clean (0001) surface of ruthenium, reaction [C4H7O2]* + Ru(tmm)(CO)3 → [C4H7O2]Ru(tmm)(CO)2* + CO (Ru(tmm)(CO)3 = tricarbonyl(trimethylenemethane)ruthenium) at a full inhibitor layer of butanoic acid (bound by nPrCOOH → C4H7O2* + ½ H2; 6.3 per nm²), 1.57 nm² surface unit cell, gas-phase pressure of 10 Pa by transition-state theory on rev-vdW-DF2//r2SCAN+rVV10 (remark: not checked against measurements; from a constrained structure, not a true saddle; with estimated vibrations) => Arrhenius activation energy of the reaction from the adsorbed state at 250 °C 5.67 eV, log10 k_fwd (k_fwd in s⁻¹, adsorbed reactant) at 250 °C -42.1, log10 γ (γ = reaction probability per collision) at 250 °C -58.0
W(110)-(2×1)-O (0.5 ML, threefold hollow sites), reaction Hf(NMe2)4 → Hf(NMe2)3* + NMe2* (Hf(NMe2)4 = tetrakis(dimethylamido)hafnium) at a full inhibitor layer of aniline (bound by aniline → C6H6N* + ½ H2; 3.5 per nm²), 1.70 nm² surface unit cell, gas-phase pressure of 10 Pa by transition-state theory on r2SCAN+rVV10 (remark: not checked against measurements; from a constrained structure, not a true saddle; the inhibitors move aside, over an unknown barrier; with estimated vibrations) => log10 of the frequency factor for reaction of the adsorbed molecule in s⁻¹ at 250 °C 8.1, log10 k_fwd (k_fwd in s⁻¹, adsorbed reactant) at 250 °C -14.1